Formula	Symmetry	Case	experiment	Functional	Remark	Result
Mg4CdZnAs4	#6	-1% biaxial strain in the (100) plane	-	HSE06@PBE	-	theoretical band gap 0.98 eV
Sn9Ge3O16	C222	-	-	PBE0	-	theoretical minimum vertical band gap 2.966 eV
Na2Nb4O11	C2/m	-	-	DFT-PBEsol	-	average distance from the Na site to its first coordination shell 2.297 Å
BaPb	#63	-	formation enthalpy -36 kcal/mol (298 K)	rSCAN	doubtful: it includes the strain energy of another functional's geometry	formation enthalpy -0.77 eV per atom